Computed values

Within DFT-PBEsol, hydrogen at an interstitial site in BN (F-43m) (net charge -1 e) is found to have a H–N distance (4th to 6th nearest N atoms) of 1.87 angstrom and a H–N stretching force constant for the 4th to 6th nearest N atoms of 5.9 eV/Å².